Q: What does MS2 give for beta-NiZn in Pm-3m?
A: The DOS near EF (about ±0.4 eV) is 0.489 states/eV per atom.

Q: What does DFT-PBE give for V4AlSe8 in F-43m?
A: The DOS near EF (about ±0.4 eV) is 0.370 states/eV per atom and the maximum local spin moment is 1.274 Bohr magnetons.

Q: What does DFT (LDA) give for rhombohedral ordered Ta0.5Nb0.5Co2 in R-3m (ferromagnetic)?
A: The DOS near EF (about ±0.4 eV) is 1.485 states/eV per atom and the maximum local spin moment is 0.005 Bohr magnetons.

Q: What does LAK give for trigonal Nb5MoC3B3 in P3m1?
A: The DOS near EF (about ±0.4 eV) is 0.414 states/eV per atom.